{"formula": "Zr2Fe2Ir2GaAl", "sg": "P-4m2", "xc": "DFT-r2SCAN", "400–700 nm absorption cross section per volume of a sphere in water in the small-particle limit [μm²/μm³]": 9.2, "700–1350 nm absorption cross section per volume of a sphere in water in the small-particle limit [μm²/μm³]": 6.0}
{"formula": "Ba₂Ti₃Se₈", "sg": "No. 12", "xc": "r2SCAN+rVV10 shifted to the HSE06 gap", "theoretical E_onset − Eg [eV]": 0.02, "direct absorption onset at α = 10 μm⁻¹ [eV]": 1.58, "direct absorption coefficient at 589 nm [per μm]": 25, "η_max of an ideal 0.5 μm thick solar cell (direct transitions only) [%]": 32.2}
{"formula": "CsSrYBr6", "sg": "P-31c", "xc": "r2SCAN+rVV10", "mean atoms-in-molecules (AIM) basin volume for Cs [Å³]": 40.7, "mean atoms-in-molecules (AIM) basin volume for Sr [Å³]": 19.7, "mean atoms-in-molecules (AIM) basin volume for Y [Å³]": 14.8, "mean atoms-in-molecules (AIM) basin volume for Br [Å³]": 45.1}
{"formula": "NaMnS2", "sg": "Pmn21", "xc": "DFT-r2SCAN", "a-axis electron effective mass [mₑ]": 0.42, "electron effective mass along b [mₑ]": 2.0, "electron effective mass along c [mₑ]": 21}